Simulation summary

Compound	Case	Theory	Remark	Result
clean RuAl(110) surface	ordered monolayer of the carboxylic acid C12H25NO2 (R-COOH → RCOO* + ½ H2, R = 11-aminoundecyl), coverage 5.32 molecules nm⁻², 2 per surface cell	rev-vdW-DF2	not checked against measurements; r2SCAN+rVV10's magnetism here may be an artefact	reaction energy per molecule (from the uncoated surface and the gas, negative if favourable) -2.36 eV; reaction energy per area (from the uncoated surface and the gas, negative if favourable) -12.5 eV/nm²; work function of the uncoated surface 4.94 eV
clean monoclinic ZrO2(-111)	ordered monolayer of the alcohol C8H18O (R-OH → RO* + H*, R = octyl, H* on a surface anion), coverage 2.25 molecules nm⁻², 1 per surface cell	rev-vdW-DF2	not checked against measurements	reaction energy per molecule (from the uncoated surface and the gas, negative if favourable) -1.99 eV; reaction energy per area (from the uncoated surface and the gas, negative if favourable) -4.5 eV/nm²
bare Cu(111)	ordered monolayer of the alcohol C10H5F17O (R-OH → RO* + ½ H2, R = 1H,1H,2H,2H-perfluorodecyl), 2.6 molecules per nm², 1 per cell	BEEF-vdW on rev-vdW-DF2 geometries	not checked against measurements	reaction energy per molecule (from the uncoated surface and the gas, negative if favourable) -0.68 eV; work function of the uncoated surface 4.99 eV
unmodified tantalum (110)	ordered monolayer of the phosphonic acid C12H24F3O3P (R-PO(OH)2 → RPO3H* + ½ H2, R = 12,12,12-trifluorododecyl), coverage 4.35 molecules nm⁻², 1 per surface cell	BEEF-vdW on rev-vdW-DF2 geometries	not checked against measurements	reaction energy per molecule (from the uncoated surface and the gas, negative if favourable) -3.57 eV; work function of the uncoated surface 5.01 eV
unmodified platinum (111)	ordered monolayer of the phosphonic acid C6H2F5O3P (R-PO(OH)2 → RPO3H* + ½ H2, R = pentafluorophenyl), coverage 4.28 molecules nm⁻², 2 per surface cell	r²SCAN+rVV10 on rev-vdW-DF2 geometries	not checked against measurements	reaction energy per molecule (from the uncoated surface and the gas, negative if favourable) -1.45 eV; work function of the uncoated surface 5.84 eV
bare Ir(111)	ordered monolayer of the alcohol C12H26O (R-OH → RO* + ½ H2, R = dodecyl), 3.93 molecules per nm², 1 per cell	optB88-vdW on rev-vdW-DF2 geometries	not checked against measurements; a thicker slab probably binds a little more strongly	reaction energy per molecule (from the uncoated surface and the gas, negative if favourable) -1.43 eV
unmodified nickel (111)	ordered monolayer of the carboxylic acid C13H10O2 (R-COOH → RCOO* + ½ H2, R = biphenyl-4-yl), coverage 3.21 molecules nm⁻², 1 per surface cell	r²SCAN+rVV10 on rev-vdW-DF2 geometries	not checked against measurements	reaction energy per molecule (from the uncoated surface and the gas, negative if favourable) -1.71 eV; work function of the uncoated surface 5.01 eV
unmodified gold (111)	ordered monolayer of the sulfonic acid C8H18O3S (R-SO3H → RSO3* + ½ H2, R = octyl), coverage 3.43 molecules nm⁻², 1 per surface cell	BEEF-vdW on rev-vdW-DF2 geometries	not checked against measurements; without the herringbone reconstruction	reaction energy per molecule (from the uncoated surface and the gas, negative if favourable) -0.28 eV; work function of the uncoated surface 5.35 eV
clean TiN(100) surface	ordered monolayer of the sulfonic acid C4H10O3S (R-SO3H → RSO3* + ½ H2, R = butyl), coverage 3.2 molecules nm⁻², 2 per surface cell	rev-vdW-DF2	not checked against measurements	reaction energy per molecule (from the uncoated surface and the gas, negative if favourable) -2.95 eV; reaction energy per area (from the uncoated surface and the gas, negative if favourable) -9.5 eV/nm²; work function of the uncoated surface 3.19 eV
unmodified silver (111)	ordered monolayer of the carboxylic acid C13H10O2 (R-COOH → RCOO* + ½ H2, R = biphenyl-4-yl), coverage 3.97 molecules nm⁻², 2 per surface cell	rev-vdW-DF2	not checked against measurements	reaction energy per molecule (from the uncoated surface and the gas, negative if favourable) -0.88 eV; reaction energy per area (from the uncoated surface and the gas, negative if favourable) -3.5 eV/nm²; work function of the uncoated surface 4.78 eV
bare NiAl(110)	ordered monolayer of the phosphonic acid C18H39O3P (R-PO(OH)2 → RPO3H* + ½ H2, R = octadecyl), 4.33 molecules per nm², 1 per cell	r²SCAN+rVV10 on rev-vdW-DF2 geometries	not checked against measurements	reaction energy per molecule (from the uncoated surface and the gas, negative if favourable) -3.79 eV; work function of the uncoated surface 4.90 eV
pristine (001) surface of β-Mo2N	ordered monolayer of the amine C18H39N (R-NH2 → RNH2*, R = octadecyl), coverage 5.54 molecules nm⁻², 1 per surface cell	BEEF-vdW on rev-vdW-DF2 geometries	not checked against measurements; r2SCAN+rVV10's magnetism here may be an artefact; the uncoated surface has a lower, rebuilt form	reaction energy per molecule (from the uncoated surface and the gas, negative if favourable) -1.55 eV
pristine (10-10) surface of wurtzite ZnO	ordered monolayer of the phosphonic acid C6H2F5O3P (R-PO(OH)2 → RPO3H* + H*, R = pentafluorophenyl, H* on a surface anion), coverage 3.98 molecules nm⁻², 2 per surface cell	optB88-vdW on rev-vdW-DF2 geometries	not checked against measurements; protons moved, so the layer isn't quite the equation's product	reaction energy per molecule (from the uncoated surface and the gas, negative if favourable) -3.59 eV
clean RuO2(110) surface	ordered monolayer of the thiol C4H10S (R-SH → RS* + H*, R = butyl, H* on a surface anion), coverage 5.1 molecules nm⁻², 2 per surface cell	rev-vdW-DF2	not checked against measurements; r2SCAN+rVV10's magnetism here may be an artefact; without spin, though the layer may be magnetic	reaction energy per molecule (from the uncoated surface and the gas, negative if favourable) -2.11 eV; reaction energy per area (from the uncoated surface and the gas, negative if favourable) -10.7 eV/nm²
bare β-Ga2O3(010)	ordered monolayer of the phosphonic acid C6H7O3P (R-PO(OH)2 → RPO3H* + H*, R = phenyl, H* on a surface anion), 4.37 molecules per nm², 3 per cell	optB88-vdW on rev-vdW-DF2 geometries	not checked against measurements; the uncoated surface has a lower, rebuilt form; protons moved, so the layer isn't quite the equation's product	reaction energy per molecule (from the uncoated surface and the gas, negative if favourable) -3.71 eV
bare Rh(111)	ordered monolayer of the alcohol C4H10O (R-OH → RO* + ½ H2, R = butyl), 4.6 molecules per nm², 2 per cell	rev-vdW-DF2	not checked against measurements	reaction energy per molecule (from the uncoated surface and the gas, negative if favourable) -0.53 eV; reaction energy per area (from the uncoated surface and the gas, negative if favourable) -2.5 eV/nm²; work function of the uncoated surface 5.46 eV